DFT results

Ru2Nb2C3 (C2/m), +2% biaxial strain in the (010) plane, other dimensions held | DFT (r2SCAN) | average nearest-neighbour interatomic distance: 2.103 Å | d_min(C–first shell): 2.047 Å | maximum distance from C to its first-shell neighbors: 2.288 Å